Simulation summary

[rev-vdW-DF2] CF adsorbed on Pt(111): smallest bond length between C of the adsorbate and Pt of the surface = 2.00 Å, d_C–F of the adsorbed species = 1.33 Å